Calculated properties

Task: estimate the DFT-PBEsol result for the (10-10) surface of IrNi (R-3m) (3.8 Å film).
Answer: work function φ 5.19 eV

Task: estimate the r2SCAN-L result for NbO4Zr (001) (C2/m) (12.8 Å film) (remark: doubtful: a missing or small moment may come from starting with too little spin, or none).
Answer: work function φ 2.38 eV

Task: estimate the optB88-vdW result for AsBiSr (001) (Cmcm) (8.7 Å film) (remark: doubtful: the cells may differ in a second way, such as a distortion that only some of them made, so their differences needn't come from the stated change).
Answer: work function φ 3.68 eV

Q: What does r2SCAN+SOC give for the (100) surface of Ti2IrGe2 (P4/mnc) (12.8 Å film)?
A: The work function φ is 3.97 eV.

Q: What does HSEsol+SOC give for Al3NbRh2 (110) (P4/mmm) (10.4 Å film)?
A: The work function φ is 4.54 eV.

Task: estimate the DFT-HSE06 result for D024 Pt3Zr (0001) (20.8 Å film).
Answer: work function φ 4.98 eV

Task: estimate the MGGAC result for As2CsRu2 (101) (I4/mmm) (3.9 Å film).
Answer: work function φ 4.23 eV

Q: What does DFT-HSE06 give for Cu3Ni2Pt (11-20) (P-6m2) (6.4 Å film) (remark: doubtful)?
A: The work function φ is 4.57 eV.